Rb4ZnPAs (R3m)
functional: DFT-PBEsol
m<sub>e</sub>*: 0.25 m0

B<sub>12</sub>GeC<sub>2</sub> (Cm), -1.2% uniaxial strain along [001]
functional: rev-vdW-DF2
m<sub>e</sub>*: 0.45 m0

Mg<sub>5</sub>HgS<sub>6</sub> (P3m1)
functional: DFT-PBEsol
m<sub>e</sub>*: 0.24 m0

ScCu2InO4 (C2/m)
functional: DFT-PBEsol
m<sub>e</sub>*: 0.51 m0

orthorhombic LaScO<sub>3</sub> (Pnma)
functional: DFT-PBE
m<sub>e</sub>*: 1.25 m0

W<sub>2</sub>Mo<sub>2</sub>Se<sub>7</sub>Te (P3m1)
functional: WC
m<sub>e</sub>*: 0.51 m0

ilmenite ZnSnO<sub>3</sub>
functional: optB88-vdW
m<sub>e</sub>*: 0.20 m0

NiSnNb<sub>2</sub>O<sub>8</sub> (C2/m), +1% biaxial strain in the (001) plane
functional: DFT-PBE
remark: doubtful
m<sub>e</sub>*: 5.83 m0

HfS<sub>3</sub> (P2<sub>1</sub>/m)
functional: PBE+D3(BJ)
m<sub>e</sub>*: 0.64 m0

ZrTi<sub>3</sub>O<sub>8</sub> (Cm)
functional: GFN1-xTB (tight binding)
remark: doubtful
m<sub>e</sub>*: 3.04 m0

La<sub>2</sub>LuScO<sub>6</sub> (P-6m2), on the lattice of Y2LuScO6
functional: DFT-PBEsol
m<sub>e</sub>*: 0.90 m0

Ge2Si (Imm2)
functional: DFT-PBE
remark: doubtful
m<sub>e</sub>*: 0.13 m0

SnSi7C8 (P3m1)
functional: DFT (r2SCAN)
m<sub>e</sub>*: 0.39 m0

Bi<sub>5</sub>Sb<sub>3</sub>Se<sub>12</sub> (Pm), +3.6% shear strain between [100] and [010]
functional: r2SCAN+D3(BJ)
m<sub>e</sub>*: 0.36 m0

cubic SrSnO<sub>3</sub> (Pm-3m), +1% uniaxial strain along [111]
functional: TPSS
m<sub>e</sub>*: 0.19 m0

In2GaAlAs2P2 (Pmm2), +3% shear strain between [100] and [010]
functional: DFT (LDA)
m<sub>e</sub>*: 0.07 m0